AlN(0001) surface with three F atoms per four surface Al atoms, Cl atom (in AlCl2; bonded to Al) of reacted AlCl3 (split into AlCl2 (on Al and F) and Cl (on Al)), coverage 1.00 per nm² by r2SCAN+rVV10 (remark: the slab has an unscreened polarization field; other products may be lower) => bond length d(Cl-Al) 2.04 angstrom, height h above the top non-H atom of the adsorbate-free slab 3.0 angstrom